Calculated properties

Formula  Space group  Method  Remark  Heat of formation [eV/atom]
Hf2Li  I4/mmm  MACE-MPA-0 (machine-learned potential)  doubtful: it relaxed to a cell whose proportions differ from the given one's by over 8%  0.14
orthorhombic Si4 Ta2 W1 Zr1  Pmm2  r2SCAN  -  -0.21
rhombohedral C1 Ga1 Ge1 Nb1  R3m  LDA  doubtful: it includes the strain energy of another functional's geometry  0.32
Na2VF6  C2/m  r2SCAN  doubtful: it includes the strain energy of another functional's geometry  -3.10
Ti4CrFe2Pt  R3m  PBEsol  doubtful: it includes the strain energy of another functional's geometry  -0.47
monoclinic ordered Hf₀.₂₅Ti₀.₇₅O₂  Pm  r2SCAN  -  -3.34
monoclinic Ge1 In2 O7 Si1  Cm  LDA  -  -2.22
orthorhombic O9 Ta2 Te2  Fdd2  r2SCAN  doubtful: it includes the strain energy of another functional's geometry  -2.12